DFT results

Calculations on B4PAsSb2 [Pmm2] (under 4 GPa pressure) with DFT-HSE06 yield a computed direct gap Eg,dir of 0.844 eV.
With DD-r2SCANH, we obtain for bismuth molybdenum nitride (BiMoN3) [Cmcm] a computed direct gap Eg,dir of 1.711 eV.